Calculated properties

Calculations on a Zn atom (bonded to 4 O; 3.02 Å from the defect) at an O vacancy holding one H (charge +1; as H on metal; the missing O was bonded to 2 Ga and 1 Zn; nearest metals Ga at 1.8 Å, Ga at 1.9 Å, Zn at 2.6 Å, Zn at 3.0 Å and Zn at 3.2 Å) in a-InGaZnO4 at a low density of 5.24 g/cm³ with HSE06 on r2SCAN geometries (remark: such values missed their lab check; a learned potential made the glass; the sign means little, as η is near 1) yield a ⁶⁷Zn quadrupole coupling constant (C_Q) of -19.4 MHz.